Simulation summary

When an AuBaO2(11-20) slab (R-3m) (film thickness 4.2 Å) is calculated with PBEsol, the electronic density of states near the Fermi level (within about 0.2 eV) is 1.640 states/eV per atom.
We ran r2SCAN on the (10-11) surface of Ti2PdCu2Zn2 (R-3m) (10.8 Å film) and found that its magnetic moment is 0.3 μ_B/atom.
When a neutral Mo vacancy (site 1 of 2) in MoN (P63/mmc) (32-atom cell, N-rich) is calculated with r2SCAN, the ΔE_f is 0.1 eV.
We ran r2SCAN+rVV10 on iron replacing ruthenium in Heusler GaRu2V (1-in-16 replacement) and found that its electronic density of states near the Fermi level (within about 0.4 eV) is 0.218 states/eV per atom.
We ran LDA on Cl substituting for Br in CsO3Br (R3m) (1 in 9) and found that its calculated widest band gap in the vicinity of the Fermi level is 4.321 eV and its calculated electronic gap between occupied and empty levels is 4.321 eV.
When ZnRh2Ge (Fm-3m) is calculated with PBEsol, the calculated E_gap is 0.0 eV.
We ran r2SCAN+D3(BJ) on 1T-NbS2 (P-3m1) and found that its electronic density of states near the Fermi level (within about 0.4 eV) is 0.515 states/eV per atom.
When tellurium replacing selenium in Sn3TiS6Se2 (R-3m) (1-in-4 replacement) is calculated with r2SCAN, the calculated widest band gap in the vicinity of the Fermi level is 0.378 eV and the calculated electronic gap between occupied and empty levels is 0.378 eV.